{"compound": "Y2ScGa9", "space_group": "P4/mmm, no. 123", "system": "neutral gallium vacancy (site 1 of 4), 24 atoms per supercell", "method": "DFT (PBEsol)", "N(E) within ~0.4 eV of EF [states/eV per atom]": 0.380}
{"compound": "A15 V3Pd", "space_group": "Pm-3n, no. 223", "system": "vanadium-site molybdenum, 4.17% Mo substitution", "method": "r²SCAN+D3(BJ)", "N(E) within ~0.4 eV of EF [states/eV per atom]": 1.243}
{"compound": "Ni2AuIn2", "space_group": "P3m1, no. 156", "system": "neutral nickel vacancy (next to 4 Au, 4 In and 3 Ni), 30 atoms per supercell", "method": "hybrid DFT (HSE06)", "N(E) within ~0.4 eV of EF [states/eV per atom]": 0.401}
{"compound": "V2Pt2SSe7", "space_group": "Pm, no. 6", "system": "neutral sulfur-on-selenium antisite defect (site 7 of 7), 24 atoms per supercell", "method": "r²SCAN+D3(BJ)", "N(E) within ~0.4 eV of EF [states/eV per atom]": 0.254, "spin polarisation near the Fermi level [%]": 60.86, "total spin magnetic moment of the cell [Bohr magnetons]": 3.999, "largest local magnetic moment (spin contribution) [Bohr magnetons]": 1.384}
{"compound": "Sc3TlB", "space_group": "Pm-3m", "system": "neutral Tl-on-Sc antisite, 35-atom cell", "method": "DFT (r2SCAN)", "N(E) within ~0.4 eV of EF [states/eV per atom]": 0.651}
{"compound": "Sc4RhPd2Au", "space_group": "R-3m", "method": "DFT (PBEsol)", "N(E) within ~0.4 eV of EF [states/eV per atom]": 0.662}
{"compound": "Ca2TiPt3Si4", "space_group": "P-4m2, no. 115", "system": "neutral silicon interstitial, 30 atoms per supercell", "method": "r²SCAN+D3(BJ)-ATM", "N(E) within ~0.4 eV of EF [states/eV per atom]": 0.430}
{"compound": "TaWS2Se2", "space_group": "R3m, no. 160", "system": "neutral tungsten vacancy, 24 atoms per supercell", "method": "hybrid DFT (HSE06)", "N(E) within ~0.4 eV of EF [states/eV per atom]": 0.469}
{"compound": "AuCuSn3", "space_group": "P-1", "system": "neutral Sn vacancy (5-fold site), 30-atom cell", "method": "DFT (r2SCAN)", "N(E) within ~0.4 eV of EF [states/eV per atom]": 0.403}
{"compound": "La2Au3GaAl4", "space_group": "C222, no. 21", "system": "lanthanum-site yttrium, 1 out of 6", "method": "hybrid DFT (HSE06)", "N(E) within ~0.4 eV of EF [states/eV per atom]": 0.355}
{"compound": "Ba5In2Sn", "space_group": "Fmmm, no. 69", "system": "tin-site arsenic, 1 out of 4", "method": "DFT (PBEsol)", "N(E) within ~0.4 eV of EF [states/eV per atom]": 1.033}
{"compound": "Hf2Nb2In", "space_group": "I4/mmm, no. 139", "method": "vdW-DF2", "N(E) within ~0.4 eV of EF [states/eV per atom]": 0.907}
{"compound": "Cu3Sn", "space_group": "P6_3/mmc, no. 194", "method": "DFT (PBEsol)", "N(E) within ~0.4 eV of EF [states/eV per atom]": 0.267}
{"compound": "LaRhBN", "space_group": "P4/nmm, no. 129", "system": "lanthanum-site yttrium, 1 out of 8", "method": "DFT (r2SCAN)", "N(E) within ~0.4 eV of EF [states/eV per atom]": 0.191}
{"compound": "Mg15Si", "space_group": "P-6m2", "method": "TM", "N(E) within ~0.4 eV of EF [states/eV per atom]": 0.402}
{"compound": "Nb5Ir4Zn", "space_group": "P4/mmm, no. 123", "system": "niobium-site scandium (site 2 of 3), 1 out of 20", "method": "BEEF-vdW", "N(E) within ~0.4 eV of EF [states/eV per atom]": 0.833}
{"compound": "Hf2FePdCu2Al2", "space_group": "Pmm2", "method": "BEEF-vdW", "N(E) within ~0.4 eV of EF [states/eV per atom]": 0.515, "largest local magnetic moment (spin contribution) [Bohr magnetons]": 1.532}
{"compound": "Sc4SbBi3", "space_group": "P2/c, no. 13", "system": "scandium-site lead (next to 5 Bi and 1 Sb), 6.25% Pb substitution", "method": "DFT (PBEsol)", "N(E) within ~0.4 eV of EF [states/eV per atom]": 0.251}
{"compound": "AgAl6", "space_group": "R-3m, no. 166", "system": "neutral aluminum vacancy (site 3 of 3), 28 atoms per supercell", "method": "DFT (r2SCAN)", "N(E) within ~0.4 eV of EF [states/eV per atom]": 0.338}
{"compound": "Ca2AuCuP2", "space_group": "P-6m2, no. 187", "system": "gold-site manganese, 1 out of 4", "method": "DFT (r2SCAN)", "N(E) within ~0.4 eV of EF [states/eV per atom]": 0.248, "spin polarisation near the Fermi level [%]": -31.23, "total spin magnetic moment of the cell [Bohr magnetons]": 3.822, "largest local magnetic moment (spin contribution) [Bohr magnetons]": 3.316}
{"compound": "SrRh4Ga6", "space_group": "P-6m2, no. 187", "system": "neutral hydrogen interstitial defect, 33 atoms per supercell", "method": "hybrid DFT (HSE06)", "N(E) within ~0.4 eV of EF [states/eV per atom]": 0.319}
{"compound": "C11b Cr2Al", "method": "MN15-L", "N(E) within ~0.4 eV of EF [states/eV per atom]": 0.702}
{"compound": "SrCa8Mg4", "space_group": "I4/mmm, no. 139", "method": "r²SCAN+SOC", "N(E) within ~0.4 eV of EF [states/eV per atom]": 0.934}
{"compound": "Heusler-type Mn3Si", "system": "manganese-site zinc (next to 8 Mn), 1 out of 24", "method": "DFT-LDA", "N(E) within ~0.4 eV of EF [states/eV per atom]": 1.146, "spin polarisation near the Fermi level [%]": 21.03, "total spin magnetic moment of the cell [Bohr magnetons]": 19.63, "largest local magnetic moment (spin contribution) [Bohr magnetons]": 2.020}